Computed values

Calculations on a neutral Pd vacancy in Ba8Pt3Pd2 [C2/m] (26-atom cell) with r2SCAN+rVV10 yield a density of states N(E) averaged over approximately E_F ± 0.4 eV of 0.537 states/eV per atom.

With MS1, we obtain for a Zn-on-Cu substitution (Zn_{Cu}) (site 2 of 4) in PdCu₄ [P4₂/m, No. 84] (1 in 32) a density of states N(E) averaged over approximately E_F ± 0.4 eV of 0.315 states/eV per atom.

Calculations on an O-on-C substitution (O_{C}) in Ta₂Mo₂CN [P-3m1, No. 164] (1 in 4) with HSEsol yield a density of states N(E) averaged over approximately E_F ± 0.4 eV of 0.469 states/eV per atom.

With DFT (PBEsol), we obtain for a neutral vacant Ag site (Va_{Ag}) in BaMgAg [I4/mmm, No. 139] (30-atom cell) a density of states N(E) averaged over approximately E_F ± 0.4 eV of 0.812 states/eV per atom.

Calculations on HfV [Pm-3m] with DFT-LDA yield a density of states N(E) averaged over approximately E_F ± 0.4 eV of 2.147 states/eV per atom, an electron spin polarization in an energy window around E_F of -4.65 % and a largest on-site spin moment of 0.709 Bohr magnetons.

With r2SCAN meta-GGA, we obtain for a neutral vacant Mn site (Va_{Mn}) (site 1 of 3) in Mn₅Co₆Ge [Immm, No. 71] (24-atom cell) a density of states N(E) averaged over approximately E_F ± 0.4 eV of 0.760 states/eV per atom, an electron spin polarization in an energy window around E_F of 7.48 %, a total spin magnetic moment of the cell of 45.12 Bohr magnetons and a largest on-site spin moment of 3.265 Bohr magnetons.

With OFR2, we obtain for a Si-on-C substitution (Si_{C}) in Ti₂CO [I4₁/amd, No. 141] (1 in 8) a density of states N(E) averaged over approximately E_F ± 0.4 eV of 0.409 states/eV per atom.

Calculations on a Fe-on-Ir substitution (Fe_{Ir}) in Zr₃Ti₂Ir₃ [P6₃/mcm, No. 193] (16.7% Fe) with r2SCAN+SOC yield a density of states N(E) averaged over approximately E_F ± 0.4 eV of 0.928 states/eV per atom.

Calculations on Ti5Si3 [P63/mcm] with WC yield a density of states N(E) averaged over approximately E_F ± 0.4 eV of 0.721 states/eV per atom.

Calculations on Hf₄Co₇Ge₆ [Im-3m, No. 229] with MS-PBEl yield a density of states N(E) averaged over approximately E_F ± 0.4 eV of 0.511 states/eV per atom.

Calculations on LiTcF₆ [Fm-3m, No. 225] with OFR2 (remark: doubtful: the average over energy may be far from the value at the Fermi level itself, and can even change the other way) yield a density of states N(E) averaged over approximately E_F ± 0.4 eV of 0.994 states/eV per atom.

With SOGGA11, we obtain for a Te-on-Se substitution (Te_{Se}) (next to 1 Mo and 2 Ti) in TiMo₂NbSe₈ [Pmm2, No. 25] (1 in 16) a density of states N(E) averaged over approximately E_F ± 0.4 eV of 0.612 states/eV per atom.

Calculations on In substituting for Ga (5-fold site) in La2Au4ZnGa3 [P-4m2] (1 in 12) with DFT (PBEsol) yield a density of states N(E) averaged over approximately E_F ± 0.4 eV of 0.566 states/eV per atom.

Calculations on Cr substituting for Co in Ba2CoWO6 [Fm-3m] (1 in 4) with DFT (PBEsol) yield a density of states N(E) averaged over approximately E_F ± 0.4 eV of 0.233 states/eV per atom, an electron spin polarization in an energy window around E_F of -92.72 %, a total spin magnetic moment of the cell of 11 Bohr magnetons and a largest on-site spin moment of 2.536 Bohr magnetons.

Calculations on a neutral Ti-on-Al antisite (site 1 of 3) in Sc4TiAl3 [P4/mmm] (32-atom cell) with HSEsol yield a density of states N(E) averaged over approximately E_F ± 0.4 eV of 0.447 states/eV per atom, an electron spin polarization in an energy window around E_F of -17.88 %, a total spin magnetic moment of the cell of 15.15 Bohr magnetons and a largest on-site spin moment of 2.014 Bohr magnetons.

With optB88-vdW, we obtain for a Pd-on-Rh substitution (Pd_{Rh}) (next to 8 Rh and 4 Ru) in Ru₄Rh₅ [I4/mmm, No. 139] (1 in 15) a density of states N(E) averaged over approximately E_F ± 0.4 eV of 1.018 states/eV per atom.

With HSE12s, we obtain for fluorite-type PtSn₂ [Fm-3m, No. 225] a density of states N(E) averaged over approximately E_F ± 0.4 eV of 0.266 states/eV per atom.

Calculations on a neutral vacant Te site (Va_{Te}) in CrNi₃Te₄ [P-43m, No. 215] (32-atom cell) with DFT (PBEsol) yield a density of states N(E) averaged over approximately E_F ± 0.4 eV of 0.776 states/eV per atom, an electron spin polarization in an energy window around E_F of -2.49 % and a largest on-site spin moment of 0.211 Bohr magnetons.

Calculations on a Fe-on-Rh substitution (Fe_{Rh}) (site 1 of 4) in Rh₈Pt₃ [C2/m, No. 12] (1 in 24) with optPBE-vdW yield a density of states N(E) averaged over approximately E_F ± 0.4 eV of 1.480 states/eV per atom, an electron spin polarization in an energy window around E_F of 1.93 %, a total spin magnetic moment of the cell of 3.657 Bohr magnetons and a largest on-site spin moment of 2.993 Bohr magnetons.

With HSE06 hybrid DFT, we obtain for an O-on-N substitution (O_{N}) in W₂NCl₈ [P-1, No. 2] (1 in 4) a density of states N(E) averaged over approximately E_F ± 0.4 eV of 0.244 states/eV per atom.

With HSE06 hybrid DFT, we obtain for a neutral Si-on-Pt antisite in PtPdNi2Si2 [P4mm] (24-atom cell) a density of states N(E) averaged over approximately E_F ± 0.4 eV of 0.223 states/eV per atom.

With DFT (PBEsol), we obtain for ZrRu₂SiGe [I4mm, No. 107] a density of states N(E) averaged over approximately E_F ± 0.4 eV of 0.484 states/eV per atom, an arithmetic mean of the Voigt and Reuss shear moduli of 70.96 GPa, a Young's modulus E in the Hill approximation of 189.6 GPa, a highest Gamma-point phonon wavenumber of the calculated cell of 437.7 1/cm, an enthalpy of mixing ΔH_mix from the I4/mmm end members ZrRu₂Si₂ and ZrRu₂Ge₂ of -6.627 meV atom⁻¹ and a Poisson's ratio from the Hill-averaged bulk and shear moduli of 0.336.

With BLYP, we obtain for a P-on-S substitution (P_{S}) in MoCS [Cmc2₁, No. 36] (1 in 12) a density of states N(E) averaged over approximately E_F ± 0.4 eV of 0.261 states/eV per atom.

With HSE06 hybrid DFT, we obtain for C substituting for N in Ba3FeN3 [P63/m] (1 in 12) a density of states N(E) averaged over approximately E_F ± 0.4 eV of 0.119 states/eV per atom, an electron spin polarization in an energy window around E_F of -28.83 %, a total spin magnetic moment of the cell of 0.991 Bohr magnetons and a largest on-site spin moment of 1.834 Bohr magnetons.